## OH-terminated α-cristobalite SiO₂(101), 4.9 single SiOH/nm², reaction O-SiMe(OMe)2* + O3 → O-Si(OMe)2(OOOMe)* (oxidant's insertion; following O-H* + SiMe(OMe)3 → O-SiMe(OMe)2* + MeOH; the grafted Si is bonded to one O of the surface), 1.63 nm² cell
r2SCAN+rVV10 results
remark: other bonds change too
zero-point correction to Ea from the adsorbed state: -0.02 eV
ZPE contribution to the saddle-point energy relative to the separated reactants: 0.01 eV
zero-point vibrational contribution to the energy of reaction, with the separated reactants as the zero of energy and the product as the final state: 0.16 eV

## (100) face of germanium in the 2×1 reconstruction, with each dimer passivated by one OH and one H and OH confined to one side of the row, etch step (*Ge)2(*GeH)Ge(OH) + HBr(g) → (*Ge)2(*GeH)GeBr + H2O(g) (HBr replacing OH), at the Ge that starts bonded to O at 1.80, Ge at 2.44, Ge at 2.45 and Ge at 2.52 Å, whose 1.80 Å bond breaks, 1.28 nm² cell
r2SCAN+rVV10 results
remark: a proton is already shared or passed in the adsorbed state; the saddle covers only a later part of the step
ZPE(TS) − ZPE(adsorbed reactant): 0.01 eV